Calculated properties

## bare amorphous Al2O3, one impact of a neutral 15 eV Ar atom, incident along the normal, aimed at a point 0.1 Å from the middle of the widest gap between the top atoms, on a line that passes 0.60 Å from O 1.6 Å below the top and 1.78 Å from Al 1.7 Å below the top, slab at 0 K, depths below the host's highest atom, negative above it
r2SCAN molecular dynamics results
remark: one trajectory, not a mean; a learned potential made the glass
depth of the projectile (at 1.3 fs): -1.74 Å
depth of the projectile (at 8.9 fs): -1.09 Å
depth of the projectile (at 16.7 fs): -0.44 Å
depth of the projectile (at 25.7 fs): 0.19 Å
depth of the projectile (at 42.9 fs): 0.79 Å
depth of the projectile (at 77.6 fs): 1.00 Å

## Si(100)-(2×1):H with one H per dimer Si atom, one impact of a neutral 15 eV Ar atom, θi = 0°, b = 1.92 Å from Si at −1.2 Å and 0.14 Å from Si at −2.5 Å relative to the top, T_slab = 0 K, depth positive below the host's top atom and negative above
r2SCAN molecular dynamics results
remark: one trajectory, not a mean
depth of the projectile (at 1.3 fs): -2.74 Å
depth of the projectile (at 8.9 fs): -2.09 Å
depth of the projectile (at 16.6 fs): -1.44 Å
depth of the projectile (at 24.3 fs): -0.79 Å
depth of the projectile (at 32.4 fs): -0.14 Å
depth of the projectile (at 41.7 fs): 0.49 Å

## rearranged form of bare monoclinic HfO2(001), one impact of a neutral 25 eV Ar atom, incident along the normal, on a line that passes 1.65 Å from O 0.1 Å below the top and 1.17 Å from O 1.7 Å below the top, slab at 0 K, depths below the host's highest atom, negative above it
r2SCAN molecular dynamics results
remark: one trajectory, not a mean
depth of the projectile (at 1.2 fs): -2.87 Å
depth of the projectile (at 7.1 fs): -2.22 Å
depth of the projectile (at 13 fs): -1.57 Å
depth of the projectile (at 19 fs): -0.94 Å
depth of the projectile (at 25.2 fs): -0.32 Å
depth of the projectile (at 31.8 fs): 0.27 Å

## amorphous SiO2 surface with a free OH density of 1.4 nm⁻², one impact of a neutral 5 eV Cl atom, incidence along the surface normal, impact parameter 0.34 Å with respect to O at 0.6 Å depth and 1.46 Å with respect to Si at 1.2 Å depth, surface temperature 0 K, depth counted downward from the top host atom
r2SCAN molecular dynamics results
remark: one trajectory, not a mean; a learned potential made the glass
depth of the projectile (at 1.3 fs): -2.69 Å
depth of the projectile (at 13.3 fs): -2.05 Å
depth of the projectile (at 25.3 fs): -1.42 Å
depth of the projectile (at 35.8 fs): -0.96 Å
depth of the projectile (at 41.8 fs): -0.78 Å
depth of the projectile (at 71.8 fs): -0.31 Å

## β-Si3N4(0001) with 6.0 NH2 and 6.0 NH per nm², after adding 2.7 HCl per nm², one impact of a neutral 25 eV Ar atom, incident along the normal, aimed at a point 0.1 Å from the highest Si atom, on a line that passes 1.66 Å from H 4.3 Å above the top and 1.73 Å from N 3.3 Å above the top, slab at 0 K, depths below the host's highest atom, negative above it
r2SCAN molecular dynamics results
remark: one trajectory, not a mean
depth of the projectile (at 1.2 fs): -6.81 Å
depth of the projectile (at 7.1 fs): -6.16 Å
depth of the projectile (at 13 fs): -5.51 Å
depth of the projectile (at 18.9 fs): -4.86 Å
depth of the projectile (at 25 fs): -4.23 Å
depth of the projectile (at 31.2 fs): -3.61 Å